First-principles data

Task: estimate the DFT-PBEsol result for In-site Lu (LuIn) in delafossite InAgO2 [R-3m] (1 of 7 replaced).
Answer: substitution energy -4.56 eV

Q: What does DFT-PBEsol give for Al-site Zn (ZnAl) in Al2Co3Mo3 [R32] (1 of 8 replaced)?
A: The substitution energy is 0.74 eV.

Task: estimate the r²SCAN+rVV10 result for In-site Ru (RuIn) (site 2 of 6) in ordered In0.75Al0.25P0.875Sb0.125 [R3m] (1 of 18 replaced) (remark: doubtful: the moment doesn't fit the electron count, so bands are partly filled on this k-mesh).
Answer: net spin moment of the cell 1.25 μB and largest spin moment on one atom 0.571 μB

Q: What does r²SCAN+D3(BJ)-ATM give for a (100)-oriented V5Ti surface [Cmmm] (d_slab = 6.5 Å)?
A: The surface energy is 2.77 J/m2.

Task: estimate the HSEsol result for the (11-20) surface of RbHgBiBr6 [P312] (14.6 Å film).
Answer: ionization energy 7.44 eV

Task: estimate the DFT-r2SCAN result for neutral Cu at an interstitial site (Cu_i) in MnBaS2O8 [R-3] (36-atom cell, μi = μi(pure element)).
Answer: defect formation energy 4.69 eV

Task: estimate the r²SCAN+D3(BJ) result for a (110)-oriented ordered Ba0.25Sr0.75S surface [P4/mmm] (d_slab = 12.2 Å).
Answer: electron affinity 1.78 eV

Q: What does DFT-HSE06 give for a (0001)-oriented Sn2V surface [P6_422] (d_slab = 7.3 Å) (remark: doubtful)?
A: The work function is 4.21 eV.